First-principles data

amorphous SiO2 with 4.1 OH per nm², H2 adsorbed on a full inhibitor layer of methanesulfonic acid (bound by MeSO3H + OH* → CH3SO3* + H2O; 3.4 per nm²), 1.45 nm² cell, gas at 10 Pa by transition-state theory on HSE06-D3(BJ)//r2SCAN+rVV10 (remark: r2SCAN+rVV10 missed its lab check on layers' densities and losses; one patch of a glass that a learned potential made; the slab has a lower form) => log10 of the fractional coverage of physisorbed or chemisorbed intact molecules in equilibrium with the gas at 250 °C, not counting reactions -7.3
bare Cu(110) surface, HfCl4 adsorbed, supercell area 1.08 nm², p_gas = 10 Pa by transition-state theory on optB88-vdW//r2SCAN+rVV10 (remark: not checked against measurements) => log10 of the fractional coverage of physisorbed or chemisorbed intact molecules in equilibrium with the gas at 250 °C, not counting reactions 0.0